Simulation summary

TiRhCo4 (F-43m) / GGA-PBEsol / elastic stiffness c44: 104.7 GPa / maximum spin magnetic moment on a single atom: 1.547 μB / Voigt-Reuss-Hill Poisson ratio ν_VRH: 0.312 / aggregate compressional wave velocity VP: 6.279 km/s / S-wave velocity of the polycrystalline material: 3.282 km/s / ΘD (elastic): 480.2 K
Pt3Ti5 (No. 115) / PET-OMat-S (machine-learned potential) / heat of formation: -0.80 eV per atom
rock-salt NbC (No. 225), uniaxial strain ε = +1.5% along [111] / HSE / lowest zone-centre optic mode frequency (negative when imaginary): 535.4 cm⁻¹
Cd2GeSe4 (I-42m), +0.8% biaxial strain in the (001) plane / MACE-MPA-0 (machine-learned potential) / volume: 30.1 Å³ per atom